Task: estimate the harmonic transition-state theory on optB88-vdW//rev-vdW-DF2 result for the dissociation of adsorbed SiHF2 into adsorbed SiHF and F on Ru(0001) (remark: the same calculation in rev-vdW-DF2 missed its lab check on barriers; a bond is so stretched that an adsorbate may be little more than its pieces; further bonds break past the saddle).
Answer: log10 k_b (s⁻¹ per site, unit coverages) at 300 °C 10.2

Q: What does harmonic transition-state theory on RPBE//rev-vdW-DF2 give for the reaction Al(N(CH3)2)(CH3)2* → Al(N(CH3)2)(CH3)* + CH3* on Mo(110) (remark: no saddle, as the path falls straight to the products)?
A: The log10 k_b (s⁻¹ per site, unit coverages) at 300 °C is 7.5 and the log10 of the probability of reaction per surface impingement from the gas at 300 °C is 0.0.

Task: estimate the harmonic transition-state theory on optB88-vdW//rev-vdW-DF2 result for the reaction HI* → H* + I* on Si-terminated tetragonal MoSi2(112) precovered with 14.5 O per nm² (1.24 nm² cell) (remark: the same calculation in rev-vdW-DF2 missed its lab check on clean surfaces' barriers; the surface itself rearranges; the layer has a lower arrangement that the search missed; may include a further rebuilding of the surface; the products may have a lower form, or attract).
Answer: log10 k_b (s⁻¹ per site, unit coverages) at 300 °C -1.8